crystal & space group & functional & result \\
\hline
Sr8AuBi5 & I-4 & r2SCAN+rVV10 & elastic tensor component C$_{11}$ 67.5 GPa; elastic tensor component C$_{12}$ 13.9 GPa; elastic tensor component C$_{13}$ 14.6 GPa; elastic tensor component C$_{33}$ 65.6 GPa; elastic tensor component C$_{44}$ 13.3 GPa; elastic tensor component C$_{66}$ 15.7 GPa \\
ScNbSi$_2$ & No. 13 & r²SCAN & elastic tensor component C$_{46}$ -1.3 GPa \\